Simulation summary

Compound	Symmetry	Method	Result
TiMn2O6	#12	r²SCAN+U+rVV10	average Bader charge of Mn 1.99 e; average Bader charge of Ti 2.37 e; average Bader charge of O -1.06 e
Rh2PdRb2S4	#69	r2SCAN	max. atomic-sphere spin moment ms 0.67 Bohr magnetons; energy difference E_non-AM − EAM between the most stable non-altermagnetic and altermagnetic orders -77 meV per magnetic atom
Zn3Au	#194	r2SCAN	ε1 at 633 nm -5.7; dielectric loss factor ε″ at 633 nm wavelength 30
Au2YBa	#123	r2SCAN	reflectance at 450 nm 41 %; reflectance at 550 nm 33 %; reflectance at 633 nm 42 %; reflectance at 650 nm 46 %
Fe2AlSi	P4/mmm	r2SCAN	ε1 at 633 nm 8.5; dielectric loss factor ε″ at 633 nm wavelength 17
TiCr4RbSe8	#12	r2SCAN	transport spin polarisation 100 %
Al5Ni2Hf4	#10	r2SCAN	average Bader charge of Hf 1.25 e; average Bader charge of Ni -1.82 e; average Bader charge of Al -0.28 e
RhPTe	#29	r2SCAN	calculated electronic band gap 0.70 eV